First-principles data

We ran r²SCAN on HSE06 geometries on an oxygen divacancy (V(O)–V(O)) in monoclinic ZrO2 (P2_1/c) (charge +1, spin 1/2, on the O site with 4 Zr at a mean 2.21 Å and the O site with 3 Zr at a mean 2.09 Å, about C1 symmetry, nucleus: Zr with 5 O at 2.03 to 2.23 Å, 3.47 Å from the atom with the most spin) (remark: hardly checked against measurements for such a metal; much of the isotropic part may be the PAW potential's error; the isotropic part is numerically unsure by about 3 MHz; the orbital term is left out, and may be large; the isotropic part lacks core polarization; in a test radical the isotropic part was over 25% off the all-electron value) and found that its isotropic ⁹¹Zr hyperfine coupling a is -20.9 MHz.